First-principles data

Sr2RuTaO6 [C2/m]
functional: DFT (r2SCAN)
quadrupole coupling size (Ru): 97.7 MHz
highest NQR line (Ru): 28.4 MHz
field gradient Vzz (Ta): -1.95 ×10²¹ V/m²
field gradient's asymmetry (Ta): 0.34
quadrupole coupling size (Ta): 149 MHz
highest NQR line (Ta): 31.6 MHz